formula & space group & system & theory & remark & result \\
\hline
Sr₂Co₂I & P6₃/mmc & - & r²SCAN & the magnetic order is undecided & maximum on-site magnetic moment 1.73 μ_B; saturation magnetisation μ_0M_s 0.00 T; magnitude of the spin polarization at the Fermi level 0.00 %; FM stabilisation energy against the most favourable competing order -0.8 meV per magnetic atom \\
TcIr₈ & I4/mmm & - & r²SCAN+rVV10 & - & relative area of the {001} form in the equilibrium morphology 2.9 % \\
BaCaIn₄Se₈ & Fddd & - & HSE & - & volume 30.0 Å^3/atom \\
Mg2HgZnSe4 & I-42m & (110) surface & band alignment in G0W0 (on r²SCAN's bands) & from the mean of two faces 0.4 eV apart & G0W0 ionization potential of the most stable surface 7.14 eV; G0W0 electron affinity 4.59 eV \\